Q: What does HSE06+BSE give for hexagonal TlHgNO₃Cl₂ in P6₃/mmc, hexagonal?
A: The EB of the lowest-lying direct exciton is 2.889 eV and the first bright exciton energy EX is 3.716 eV.

Q: What does DFT-PBEsol give for ferroelectric perovskite cadmium titanate in Pna2₁, orthorhombic ((010) biaxial strain, ε = -2.25%)?
A: The maximum first-shell bond length around titanium is 1.988 Å and the strain perpendicular to the (010) plane is 1.890 %.